Simulation summary

hafnium dioxide (HfO2) (Pca2_1, orthorhombic), (Mg_Hf–Ta_Hf) defect complex, charge -2, spin 1/2, about C1 symmetry, nucleus: Ta with 7 O at 1.94 to 2.40 Å, part of the defect and with the most spin by HSE06 (remark: transition-metal guests' couplings missed their lab check; much of the isotropic part may be the PAW potential's error; the PAW potential made test molecules' isotropic parts too large; the electron may be partly the host's own; the orbital term is left out, and may be large; the isotropic part lacks core polarization; in a test radical the isotropic part was over 25% off the all-electron value) -> smallest-magnitude principal value of the ¹⁸¹Ta hyperfine coupling tensor -350 MHz, principal ¹⁸¹Ta HFCC (second largest in magnitude) -375 MHz, largest-magnitude principal value of A(¹⁸¹Ta) -579 MHz
cubic cadmium(II) telluride, point defect As_Te, net spin 1 μB at charge 0 and 0 μB at charge -1 by HISS (remark: one charge is never the lowest (negative U); this method missed its lab check) -> (0/-) CTL above the VBM 0.26 eV, (0/-) CTL below the CBM 1.59 eV [experiment: CdTe (F-43m): defect level above the valence band = 92 meV, or 0.092 eV (for As, acceptor, Te site, photoluminescence), defect level above the valence band = 90 meV, or 0.09 eV (polycrystal, for As, acceptor, low-temperature photoluminescence)]
amorphous Nb2O5, one N2 molecule, at one cell's lowest site, centred 2.73 Å from the nearest atom of the undisturbed glass, closest contact N to O 2.66 Å by rev-vdW-DF2 on r2SCAN+rVV10 geometries (remark: not checked against measurements; a learned potential made the glass) -> E(host + dissolved gas) − E(host) − E(free gas) 0.20 eV
ruthenium metal (Ru) (P6_3/mmc, hexagonal), in shear on (11-20) along [0001], other stresses relaxed by PBEsol (remark: the same calculation in r2SCAN missed its lab check; in r2SCAN an instability sets in before the peak) -> τ_ideal (true shear stress, first peak) 22.5 GPa
CCCO(ads) on Rh(100) by optB88-vdW//rev-vdW-DF2 (remark: the same calculation in rev-vdW-DF2 missed its lab check) -> E_f [CH4(g)/H2O(g)/H2(g) reference] 4.18 eV
α-gallium(III) nitride, (As_N–Li_Ga) defect complex, charge -1, spin 1/2, about C3v symmetry, nucleus: Ga with 3 N at 1.93 to 1.95 Å and 1 As at 2.30 Å, 2.3 Å from the atom with the most spin, mean of 3 alike by HSE06 -> C_Q(⁶⁹Ga) -8.06 MHz, EFG asymmetry parameter η 0.46, net spin within the atom's Voronoi cell 0.026 electrons, local p-channel spin population (PAW-sphere projection) 0.007 electrons, atomic d spin population ρ_d (PAW sphere) 0.005 electrons
amorphous Ga-Zn oxide (Ga:Zn = 1:2), O atom (of a hydroxyl; neighbours Zn at 2.00 Å (which has 4 O), Zn at 2.06 Å (4 O), Ga at 2.12 Å (3 O); H at 0.996 Å; 1.0 Å from the defect) at interstitial H (charge -1; as a hydroxyl; nearest metals Zn at 2.5 Å, Ga at 2.5 Å, Zn at 2.6 Å, Ga at 2.7 Å and Zn at 2.8 Å) by LAK on r2SCAN geometries (remark: such values missed their lab check; a learned potential made the glass; it may ionize in a larger cell; metals trap two of the electrons, and in HSE06 such forms are almost never as stable as charge +1) -> ¹⁷O quadrupolar coupling constant C_Q -4.19 MHz, EFG asymmetry parameter η 0.31
hydroxylated (0001) slab of hexagonal La2O3 bearing 10.0 OH per square nanometer of surface, reaction O-H* + O-Zr(NEtMe)3* → (O)2Zr(NEtMe)2* + HNEtMe (later ligand exchange; following O-H* + Zr(NEtMe)4 → O-Zr(NEtMe)3* + HNEtMe; the grafted Zr is bonded to one O and one OH of the surface), 1.20 nm² cell by HSE06-D3(BJ)//r2SCAN+rVV10 (remark: not checked against measurements) -> ΔE_rxn (separated products) 0.36 eV, ΔE_rxn (separated products, best site found) 0.26 eV, energy of reaction to the adsorbed products (desorption not included) -0.46 eV, desorption energy E_des (gaseous product) 0.82 eV
a-InGaO (In:Ga = 1:2), O atom (bonded to 1 In and 2 Ga; 3.93 Å from the defect) at interstitial H (charge -1; as H on metal; nearest metals In at 1.8 Å, In at 2.0 Å, Ga at 2.7 Å, Ga at 2.9 Å and Ga at 3.0 Å) by LAK on r2SCAN geometries (remark: such values missed their lab check; a learned potential made the glass; usually not the lowest form at this charge) -> ¹⁷O quadrupolar coupling constant C_Q -5.00 MHz
α-aluminium oxide, point defect Nb_Al, charge -1, spin 3/2, about C3 symmetry, nucleus: Nb with 6 O at 2.11 to 2.16 Å, part of the defect and with the most spin by HSE06 (remark: transition-metal guests' couplings missed their lab check; much of the isotropic part may be the PAW potential's error; the PAW potential put a test molecule's isotropic part far off; the orbital term is left out, and may be large) -> ⁹³Nb isotropic hyperfine coupling constant -254 MHz
quartz (silicon dioxide) (P3_221, trigonal), (V_O–V_Si) defect complex, in its lowest form at each charge by HSEsol (remark: depends on the cell's size; not checked against measurements) -> (-/2-) CTL above the VBM 3.99 eV, pressure coefficient of ε(-1/-2) − E_V -434 meV/GPa, linear pressure coefficient of E_CBM − ε(-1/-2) 538 meV/GPa
w-aluminium nitride, point defect Sb_N, charge +1, spin 1/2, about C3v symmetry, nucleus: Al with 4 N at 1.88 to 1.90 Å, 3.56 Å from the atom with the most spin, mean of 6 alike by DD-PBE0 on HSE06 geometries -> ²⁷Al nuclear quadrupole coupling constant (NQCC) 2.16 MHz, net spin within the atom's Voronoi cell 0.000 electrons